{"formula": "bare Ag(111)", "case": "ordered monolayer of the phosphonic acid C4H11O3P (R-PO(OH)2 → RPO3* + H2, R = butyl), 3.47 molecules per nm², 1 per cell", "xc": "BEEF-vdW on rev-vdW-DF2 geometries", "remark": "not checked against measurements", "ΔE_rxn per molecule (vs uncoated surface + gas, negative if favourable) [eV]": -0.02, "bare-surface work function Φ0 [eV]": 4.63}
{"formula": "O interstitial in an amorphous Ga-Zn mixed oxide (Ga:Zn = 1:2 by moles of metal)", "case": "at a site where it rests at charge 0 as a peroxide ion, with O bonded to Zn at 1.97 Å, Ga at 2.21 Å, Zn at 2.24 Å, and O bonded to Zn at 1.93 Å, Zn at 2.00 Å", "xc": "HISS", "remark": "a learned potential made the glass; not checked against measurements, and a related check on crystals missed; one site in one model; includes a lasting rearrangement of the glass", "Ec − ε(-2/0) [eV]": 1.89, "ε(-2/0) − Ev [eV]": 1.80}